{"formula": "orthorhombic V₅Sn", "sg": "Cmmm, No. 65", "xc": "HSE06", "theoretical E_g [eV]": 0.00}
{"formula": "Hf5TiN6", "sg": "P2/m", "case": "C substituting for N (site 4 of 4), 1 in 12", "xc": "r2SCAN", "N(E) within ~0.4 eV of E_F [states/eV per atom]": 0.320}
{"formula": "tetragonal Ti₃Cu₂", "sg": "I4/mmm, No. 139", "case": "(110) surface plane, film 8.7 angstroms in thickness", "xc": "BEEF-vdW", "remark": "doubtful: it includes the strain energy of another functional's geometry", "specific surface energy [J/m²]": 1.75}
{"formula": "WP2", "sg": "C2/m", "xc": "HISS", "N(E) within ~0.4 eV of E_F [states/eV per atom]": 0.194}
{"formula": "MoSi2-type Ti₂Pd", "sg": "I4/mmm, No. 139", "xc": "LDA", "N(E) within ~0.4 eV of E_F [states/eV per atom]": 0.809}
{"formula": "hexagonal Ta₄AlB₁₀", "sg": "P6/mmm, No. 191", "case": "point defect Nb_{Ta} (site 1 of 2), doped with 8.33% niobium", "xc": "LDA", "N(E) within ~0.4 eV of E_F [states/eV per atom]": 0.251}
{"formula": "orthorhombic Hg₂ZnS₃", "sg": "Cmc2₁, No. 36", "case": "(100) surface plane, film 6.0 angstroms in thickness", "xc": "PBEsol+SOC", "valence band maximum below the vacuum level [eV]": 5.83}
{"formula": "orthorhombic Ba₂Mn₂CoNiP₄", "sg": "C222, No. 21", "xc": "r2SCAN", "theoretical density [g/cm3]": 5.768, "mean nearest-neighbour distance [angstrom]": 2.422, "cell length a [angstrom]": 5.355, "lattice parameter b [angstrom]": 12.57, "c-axis lattice parameter [angstrom]": 5.355, "average distance from Co to its 4 nearest neighbors [angstrom]": 2.182}
{"formula": "SrAg5In", "sg": "I-4m2", "xc": "r²SCAN+D4", "formation enthalpy [eV/atom]": -0.19}
{"formula": "rhombohedral InSnBr₃", "sg": "R3c, No. 161", "case": "point defect Mn_{In}, substituted fraction x = 1/6", "xc": "LDA", "remark": "doubtful: it includes the strain energy of another functional's geometry", "substitution energy E_sub [eV]": 1.93}
{"formula": "L12 TiPt3", "sg": "Pm-3m", "xc": "HSE12s", "N(E) within ~0.4 eV of E_F [states/eV per atom]": 0.338}
{"formula": "hexagonal Y₆FeSn₂", "sg": "P6̄2m, No. 189", "xc": "PBEsol", "magnetic moment [μB per atom]": 0.04}
{"formula": "orthorhombic IrCoNiAl₃", "sg": "Amm2, No. 38", "case": "(010) surface plane, film 6.2 angstroms in thickness", "xc": "PBEsol", "specific surface energy [J/m²]": 1.99}
{"formula": "Gd2Si2O7", "sg": "C2/m", "case": "neutral O vacancy (site 1 of 3), 33-atom cell", "xc": "PBEsol+SOC", "remark": "doubtful", "net spin magnetization integrated over the cell [μB]": 41.73, "largest single-site spin moment (m_max) [μB]": 6.741, "maximum absolute m_orb over all atomic sites [μB]": 0.016}
{"formula": "W7Mo", "sg": "R-3m", "case": "Nb substituting for Mo, 1 in 4", "xc": "HSE06", "N(E) within ~0.4 eV of E_F [states/eV per atom]": 0.327}
{"formula": "tetragonal Nb₂Sn", "sg": "I4/mmm, No. 139", "case": "neutral point defect V_{Sn}, Nb-rich limit, 27-atom supercell", "xc": "r²SCAN+D3(BJ)-ATM+SOC", "remark": "doubtful: it includes the strain energy of another functional's geometry", "formation energy E_f [eV]": 3.23}
{"formula": "orthorhombic ordered KTa₀.₅Nb₀.₅O₃", "sg": "Imm2, No. 44", "case": "neutral point defect V_{O} (site 1 of 3), cell size N_atoms = 30", "xc": "r²SCAN+D3(BJ)", "remark": "doubtful: the moment doesn't fit the electron count, so bands are partly filled on this k-mesh", "net spin magnetization integrated over the cell [μB]": 0.868, "largest single-site spin moment (m_max) [μB]": 0.067}
{"formula": "monoclinic Zr₂CoGe", "sg": "P2₁/m, No. 11", "case": "(001) surface plane, film 6.9 angstroms in thickness", "xc": "PET-OMat-S (machine-learned potential)", "specific surface energy [J/m²]": 1.53}
{"formula": "monoclinic ordered Cd₀.₆Hg₀.₄Se₀.₄Te₀.₆", "sg": "Cm, No. 8", "case": "neutral point defect V_{Te} (next to 4 Cd), 30-atom cell, chemical potentials of the pure elements", "xc": "r2SCAN", "formation energy E_f [eV]": 2.77}
{"formula": "monoclinic Ge₂SbTe₄", "sg": "C2/m, No. 12", "case": "(110) surface plane, film 7.8 angstroms in thickness", "xc": "LDA", "N(E) within ~0.2 eV of E_F [states/eV per atom]": 0.494}
{"formula": "orthorhombic Y₂PdAuAl₄", "sg": "Amm2, No. 38", "xc": "r²SCAN-L", "N(E) within ~0.2 eV of E_F [states/eV per atom]": 0.260}
{"formula": "ZrPtAl", "sg": "P-62c", "case": "neutral Zr-on-Pt antisite (next to 6 Al and 3 Zr), 36-atom cell", "xc": "HSE06", "remark": "doubtful: the average over energy may be far from the value at the Fermi level itself, and can even change the other way", "N(E) within ~0.4 eV of E_F [states/eV per atom]": 0.375}
{"formula": "tetragonal Ti₄Pd₄Zn", "sg": "I4/mmm, No. 139", "xc": "HSE06", "N(E) within ~0.4 eV of E_F [states/eV per atom]": 0.601}
{"formula": "tetragonal ScZr₃Sn₂", "sg": "P4̄m2, No. 115", "case": "neutral point defect Cᵢ, 24-atom cell, chemical potentials of the pure elements", "xc": "LDA", "remark": "doubtful: it includes the strain energy of another functional's geometry", "formation energy E_f [eV]": -0.97}
{"formula": "orthorhombic VS₂", "sg": "Cmce, No. 64", "xc": "r²SCAN+D3(BJ)", "remark": "doubtful", "volume per atom [Å³/atom]": 17.4}
{"formula": "Sr2AuBi", "sg": "Fm-3m", "xc": "HSE06", "cell length a [angstrom]": 7.989, "theoretical density [g/cm3]": 7.571, "mean nearest-neighbour distance [angstrom]": 3.459, "minimum atomic pair distance r_min [angstrom]": 3.459}
{"formula": "tetragonal Sc₂Pd₈Te", "sg": "P4/mmm, No. 123", "case": "neutral point defect Hᵢ, cell size N_atoms = 33", "xc": "HISS", "N(E) within ~0.4 eV of E_F [states/eV per atom]": 0.190}
{"formula": "monoclinic CrSb₃Se₆S₂", "sg": "C2/m, No. 12", "xc": "r²SCAN+rVV10", "N(E) within ~0.4 eV of E_F [states/eV per atom]": 0.285, "spin polarisation near the Fermi level [%]": -2.90, "largest single-site spin moment (m_max) [μB]": 2.850, "mixing energy relative to CrSb₃S₈ and CrSb₃Se₈ in the R3̄m structure [meV/atom]": 2.055}
{"formula": "arsenopyrite-type RhP₂", "sg": "P2₁/c, No. 14", "case": "(100) surface plane, film 15.8 angstroms in thickness", "xc": "r2SCAN", "mean nearest-neighbour distance [angstrom]": 2.230, "distance between the top and bottom atomic planes of the slab [angstrom]": 14.03, "minimum atomic pair distance r_min [angstrom]": 2.167}
{"formula": "RbNaO", "sg": "P4/nmm", "case": "(100) surface, 4.0 Å film", "xc": "HSE06", "mean nearest-neighbour distance [angstrom]": 2.391, "distance between the top and bottom atomic planes of the slab [angstrom]": 2.869, "minimum atomic pair distance r_min [angstrom]": 2.264}
{"formula": "tetragonal BaCoAuP", "sg": "P4/nmm, No. 129", "case": "(100) surface plane, film 5.7 angstroms in thickness", "xc": "LDA", "magnetic moment [μB per atom]": 0.00}
{"formula": "orthorhombic WNiGe", "sg": "Pnma, No. 62", "xc": "PBEsol", "volume per atom [Å³/atom]": 13.3}